{"formula": "CaBiCr2O8", "sg": "I-4m2", "case": "(101) surface, ending in O over Cr, O and 2 O", "xc": "r2SCAN", "electron work function [eV]": 5.71}
{"formula": "Na1 Pr1 Te2", "sg": "Fd-3m, no. 227", "case": "tellurium-site vacancy (V(Te))", "xc": "HSE06", "remark": "further charges may be stable; 4f levels left out", "double donor level (+/2+) above Ev [eV]": 1.33, "double donor level (+/2+) below Ec [eV]": 0.30}
{"formula": "Cd1 Ge1 N2", "sg": "I-42d, no. 122", "case": "cadmium-on-germanium antisite (Cd(Ge))", "xc": "r2SCAN with HSE06 band edges", "number of unpaired electrons per defect of charge +3": 1, "number of unpaired electrons per defect of charge +2": 0.00, "number of unpaired electrons per defect of charge +1": 1, "number of unpaired electrons per defect of charge 0": 2, "number of unpaired electrons per defect of charge -1": 1, "number of unpaired electrons per defect of charge -2": 0.00}
{"formula": "Ag2 Bi1 Na4 P1", "sg": "Amm2, no. 38", "xc": "r2SCAN", "ΔEf [eV atom⁻¹]": -0.38}